DFT results

At the RPBE level, intergranular diffusion of Si along the Σ9 (114)[1-10] symmetric tilt boundary in bcc Mo (remark: the same calculation in r2SCAN missed its lab check) shows a migration barrier of the pair of substitutional Si and a vacancy on Mo sites (along [1-10]) of 1.20 eV, a migration barrier of the pair of substitutional Si and a vacancy on Mo sites (along [22-1]) of 2.22 eV and a migration barrier of the Si interstitial or interstitialcy (along [1-10]) of 1.14 eV.

At the transition-state theory on RPBE//r²SCAN+rVV10 level, the etch step (*Ge)(*Si)(*SiH)GeH + H2O(g) → (*Ge)(*SiH)GeH(OH) + *SiH (H2O breaking the Ge-Si back bond) on H-covered Si0.5Ge0.5(100) surface (2×1, 1 H on each dimer atom) (at the Ge initially bonded to H (1.54 Å), Si (2.40 Å), Si (2.46 Å) and Ge (2.44 Å), breaking its 2.40 Å bond, 1.22 nm² cell) (remark: r2SCAN+rVV10 missed its lab check on barriers; one random arrangement of the alloy) shows a log10 of the rate of crossing the barrier in s⁻¹ (from the gas at 1 Torr, per free site, 25 °C) of -29.6, a log10 of the rate of crossing the barrier in s⁻¹ (from the gas at 1 Torr, per free site, 250 °C) of -15.9 and a log10 of the rate of crossing the barrier in s⁻¹ (from the gas at 1 Torr, per free site, 600 °C) of -8.5.

At the rev-vdW-DF2 level, Al(CH3)I2* → Al(CH3)I* + I* on η2-CuAl(001) (Al/Cu-terminated, axis convention b < c < a) (remark: this method missed its lab check; the saddle has no imaginary mode on a rigid slab) shows an activation barrier from the adsorbed reactant of 0.36 eV and an energy of the transition state relative to the gas-phase reactant of -1.92 eV.

At the HSE06 on r²SCAN geometries level, an O atom (bonded to 3 Ga; 2.99 Å from the defect) at an O vacancy holding two H (charge 0; as two H on metals; the missing O was bonded to 3 Ga; nearest metals Ga at 1.8 Å, Ga at 1.9 Å, Ga at 2.0 Å, Ga at 2.8 Å and Ga at 3.2 Å) in amorphous Ga2O3 (a-Ga2O3) (remark: such values missed their lab check; a learned potential made the glass) shows a quadrupole coupling C_Q of ¹⁷O of 5.73 MHz.